Compound; Case; Theory; Remark; Result
hydroxylated rutile SnO2(110) with 4.7 terminal OH and 4.7 bridging OH per nm²; reaction O-H* + Ga(NMe2)3 → O-Ga(NMe2)2* + HNMe2 (first ligand exchange), 1.29 nm² simulation cell; r2SCAN+rVV10; "this method missed its lab check on barriers; no saddle was found; sensitive to the slab's thickness; the barrier from the intact adsorbed state is unknown; the path ends above the lowest product, and the step's own rise may be far lower"; overall barrier (largest rise from any state to a later one, desorption included) 1.78 eV
boron outdiffusion at the tungsten (100) surface; 1.2 B atoms/nm², from the lowest-energy site at a depth of 2.15–4.3 Å to the lowest-energy site within 2.15 Å below the surface; rev-vdW-DF2; "not checked against measurements; a lower route may have been missed"; "overall barrier (without zero-point energy) 1.79 eV; zero-point correction to the barrier -0.04 eV; rate prefactor (300 °C) 9.2e+12 s⁻¹"
H diffusion toward the bulk at the (0001) face of Co in its ferromagnetic state; H coverage 14.7 nm⁻² (7 per cell), least strongly bound atom, lowest-energy subsurface site at depth ≤ 2.15 Å → lowest-energy site at depth 2.15–4.3 Å, others stay on the surface; rev-vdW-DF2; not checked against measurements; "overall barrier (without zero-point energy) 0.56 eV; zero-point correction to the barrier 0.02 eV; rate prefactor (300 °C) 9.3e+12 s⁻¹"
ZnF2 (110) with one ZnF2 unit added; ligand transfer F* + SiCl2(CH3)2 → Cl* + SiFCl(CH3)2, which hands Cl to the added Zn atom (originally bonded to 5 F), in-plane supercell area: 1.65 nm2; rev-vdW-DF2//r2SCAN+rVV10; "r2SCAN+rVV10 missed its lab check on barriers; the product has a lower form"; overall barrier (largest rise from any state to a later one, desorption included) 1.01 eV
indiffusion of atomic fluorine at the silicon/titanium-terminated Ti5Si3(0001) surface; θ_F = 2.1 atoms/nm², lowest surface minimum → lowest subsurface minimum ≤ 2.15 Å deep; BEEF-vdW on rescaled rev-vdW-DF2 geometries; "not checked against measurements; not fully relaxed"; overall barrier (without zero-point energy) 2.01 eV
indiffusion of atomic oxygen at the aluminum/ruthenium-terminated RuAl(110) surface; 8 O adatoms per cell (10.5 per nm²), the least tightly bound one going from its lowest-energy adsorbed state to its lowest-energy absorbed state up to 2.15 Å deep, the rest staying on the surface; r2SCAN+rVV10 on rescaled rev-vdW-DF2 geometries; "not checked against measurements; the slab may have a lower magnetic state; the saddle leads to a state with another adatom moved"; overall barrier (without zero-point energy) 1.36 eV
a-Al2O3 with an areal fluorine density of 7.2×10¹⁴ cm⁻²; ligand transfer F* + Zn(C2H5)2 → C2H5* + ZnF(C2H5), which hands C2H5 to a top Al atom (originally bonded to 2 O and 2 F), in-plane supercell area: 1.11 nm2; RPBE//r2SCAN+rVV10; "r2SCAN+rVV10 missed its lab check on barriers; a more strongly bound state lies off this path; one patch of a glass that a learned potential made; the surface is metastable, as it has a lower form"; overall barrier (largest rise from any state to a later one, desorption included) 0.70 eV
Ge(100)-(2×1):H with one H per dimer atom; etch step (*Ge)2(*GeH)GeH + F2(g) → (*Ge)2(*GeH)GeF + HF(g) (F2 replacing H), lateral cell size: 1.28 nm²; HSE06-D3(BJ)//r2SCAN+rVV10; "r2SCAN+rVV10 missed its lab check on barriers; a lower path may exist; for an etchant aimed at that atom, though a free one may go elsewhere; no saddle was found; the molecule's second half may instead land elsewhere or escape"; overall barrier (largest rise from any state to a later one, desorption included) 0.16 eV
AlN(10-10) surface with one terminal Al-F bond per top-layer Al and one terminal N-H bond per top-layer N; "etch step *Al + *NH2 + HBr(g) → *Al-Br + NH3(g) (HBr turning NH2 into NH3; once the site has reacted with 1 HBr), lateral cell size: 0.93 nm²"; RPBE//r2SCAN+rVV10; "not checked against measurements; a higher saddle may lie on the way; a lower path may exist; includes a rearrangement after desorption; includes the relief of any strain from the step before; the reference surface relaxed to a lower form; the saddle covers only a later part of the step"; overall barrier (largest rise from any state to a later one, desorption included) 3.26 eV
outward diffusion of H at the Rh(100) surface; the most weakly bound atom of an adsorbed layer of 15.5 H atoms/nm² (9 per cell), with the others left on the surface, from its most stable site 2.15 to 4.3 Å deep to that up to 2.15 Å deep; r2SCAN+rVV10 on rescaled rev-vdW-DF2 geometries; not checked against measurements; overall barrier (without zero-point energy) 0.46 eV
inward diffusion of O at the Si-terminated MnP-type RhSi(011) surface; axes b < a < c, the most weakly bound atom of an adsorbed layer of 5.1 O atoms/nm² (4 per cell), with the others left on the surface, from its most stable site on the surface to that up to 2.15 Å deep; rev-vdW-DF2; "not checked against measurements; metastable, as a structure with a displaced host atom lies lower; the saddle leads to a state with a displaced host atom"; "overall barrier (without zero-point energy) 1.88 eV; zero-point correction to the barrier -0.01 eV; rate prefactor (300 °C) 6.1e+12 s⁻¹"
out-diffusion of H toward the Al-terminated γ-TiAl(110) surface; indices of the four-atom cell, the most weakly bound atom of an adsorbed layer of 10.2 H atoms/nm² (7 per cell), with the others left on the surface, from its most stable site 2.15 to 5 Å deep to that up to 2.15 Å deep; RPBE on rescaled rev-vdW-DF2 geometries; not checked against measurements; overall barrier (without zero-point energy) 0.50 eV
dried amorphous SiO2, with strained, exposed Si and 1.4 free OH per nm²; "reaction O-H* + Si2Cl6 → O-Si(SiCl3)Cl2* + HCl (first ligand exchange; SiCl3 = trichlorosilyl), computational cell spanning 1.45 nm^2"; HSE06-D3(BJ)//r2SCAN+rVV10 with a ωB97M-V cluster correction; "r2SCAN+rVV10 missed its lab check on barriers; includes a rearrangement after desorption; may bind too strongly, as part of the slab is held; one patch of a glass that a learned potential made"; overall barrier (largest rise from any state to a later one, desorption included) 0.97 eV
TiN(111), with a full layer of NH in the places of the next N; reaction N-H* + Hf(NEtMe)4 → N-Hf(NEtMe)3* + HNEtMe (first ligand exchange), 0.93 nm² cell; rev-vdW-DF2//r2SCAN+rVV10; "r2SCAN+rVV10 missed its lab check on barriers; crowded by its periodic images; includes a rearrangement after desorption"; overall barrier (largest rise from any state to a later one, desorption included) 1.15 eV
outward diffusion of hydrogen at the ε-TaN(10-11) surface with N termination; H coverage 1.2 nm⁻², lowest-energy subsurface site (depth ≤ 2.15 Å) → lowest-energy adsorption site; BEEF-vdW on rescaled rev-vdW-DF2 geometries; not checked against measurements; overall barrier (without zero-point energy) 0.02 eV
(110) surface of tantalum carrying 7.3 F per nm² on the terrace; etch step *TaOF + *F → TaOF2(g) (the Ta is an adatom, and takes F from the terrace), in-plane supercell area: 1.23 nm2; RPBE//r2SCAN+rVV10; "not checked against measurements; a higher saddle may lie on the way; the open-shell product is less sure"; overall barrier (largest rise from any state to a later one, desorption included) 3.15 eV